Computed values

With r2SCAN, we obtain for CaOsSi2 in #63 a net magnetization of 0.0 μ_B/atom. With r2SCAN+rVV10, we obtain for hexagonal BaAl2O4(0001) in #173 a surface formation energy of 1.3 J/m2.